Computed values

Q: What does linear response in LDA give for Sc₃Se₂S₂ (No. 12)?
A: The largest Stoner factor is 0.32.